First-principles data

* LiHfAl6 [Fm-3m]: r²SCAN enthalpy of formation -0.25 eV atom⁻¹
* InSn₆Se₈ [No. 148]: r²SCAN+rVV10 enthalpy of formation -0.39 eV atom⁻¹